First-principles data

At the DFT (PBEsol) level, rhombohedral InGaP2 in R-3m, no. 166 shows a ΔH_f of -0.16 eV/atom.
At the DFT-LDA level, HfSn2 in Cmcm shows a ΔH_f of -0.31 eV/atom.
At the HSE06 hybrid DFT level, Na7LiO4 in Imm2 shows a ΔH_f of -1.21 eV/atom.
According to PET-MAD-S 1.6 (machine-learned potential), monoclinic Ca2ZnAl6 in C2/m, no. 12 has a ΔH_f of -0.21 eV/atom.